DFT-r2SCAN run on tetragonal Rh₂GaAl (P4/mmm, tetragonal) finished: number of electrons in occupied 3p states per Al atom = 2.0, normalized first moment of the occupied Al 3p projected density of states about E_F = -5.00 eV